Calculated properties

Task: estimate the DFT (PBEsol) result for Zr2Ir2SiGe (Pmn2_1, #31).
Answer: bulk modulus 211 GPa

Task: estimate the optPBE-vdW result for S on the Te site (STe) (site 5 of 5) in HfTi4Te10 (P-3m1, #164) (sublattice concentration 1/30) (remark: doubtful: it includes the strain energy of another functional's geometry).
Answer: substitution energy -1.0 eV

Task: estimate the DFT (PBEsol) result for SrMgAgAl2 (Imm2).
Answer: lowest optical phonon at the zone centre (negative if imaginary) 92.56 cm⁻¹

Q: What does DFT (PBEsol) give for the (100) surface of MgZnTe2 (Pna2_1, #33) (slab thickness = 11.4 Å)?
A: The electron affinity is 3.5 eV.